Computed values

Crystal	Space group	measured	Method	Effective mass of electrons [m_0]
lithium thallium sulfide (LiTlS2)	I-42d	-	r2SCAN	0.32
calcium plutonium bromide (Ca3PuBr8)	R-3m	-	r2SCAN+rVV10	0.78
C10H10F3NO7	P-1	-	r2SCAN+rVV10	18.00
Ag2HgSnTe2Se2	C2	-	r2SCAN+rVV10	0.08
barium uranium telluride (BaUTe6)	P2_1/c	-	r2SCAN+rVV10	2.40
CsKAgBr3	P21/m	-	r2SCAN+rVV10	0.59
copper magnesium fluoride (CuMgF6)	R-3	-	r2SCAN	40.00
terbium copper sulfide (TbCuS2)	P2_1/c	-	r2SCAN	0.46
ZrOTe	P4/nmm	-	r2SCAN+rVV10	1.20
sodium yttrium iridium oxide (Na3Y3IrO8)	R-3m	-	r2SCAN	9.70
RuAsTe	P2_1/c	-	r2SCAN	1.60
orthorhombic perovskite samarium orthoferrite	-	-	r2SCAN+U	4.10
NH4AgMoSe4	P1	-	r2SCAN+rVV10	2.20
KZnB3O6	P-1	-	r2SCAN	0.59
barium silver telluride (BaAg2Te2)	P-1	-	r2SCAN+rVV10	0.21
C4H9Br2NO2	P2_12_12_1	-	r2SCAN+rVV10	7.30
C26H40P2	P-1	-	r2SCAN+rVV10	4.20
KY(CN2)2	Pbcn	-	r2SCAN	1.60
thallium barium selenide (Tl2BaSe2)	R-3m	-	r2SCAN+rVV10	0.47
Ca4SbBr5	C2/m	-	r2SCAN+rVV10	0.49
CrSnO(BO3)	Pnma	-	r2SCAN+U	1.50
sodium barium neptunium oxide (NaBa3NpO6)	R-3c	-	r2SCAN	20.00
C16H10Se4	P2_1/c	-	r2SCAN+rVV10	2.50
radium technetium oxide (RaTcO3)	P6_3/mmc	-	r2SCAN	1.70
Ga2Br2Cl	P-1	-	r2SCAN+rVV10	0.76
RhGeTe	P2_1/c	-	r2SCAN	0.37
C22H38O6	P1	-	r2SCAN+rVV10	5.10
Ca2Fe2O5	Pnma	-	r2SCAN+U	14.00
CaAgP3O9	P-1	-	r2SCAN	0.63
Sr3BiMn2Ti2O12	C2/m	-	r2SCAN+U	2.70
rutile-type silicon dioxide	-	SiO2 (amorphous): electron mass = 0.5 m_e (film, tunnelling effective mass, thermally grown thin oxide, Fowler-Nordheim tunnelling)	r2SCAN	0.45
C2H12BI3N2	P2_1/m	-	r2SCAN+rVV10	0.21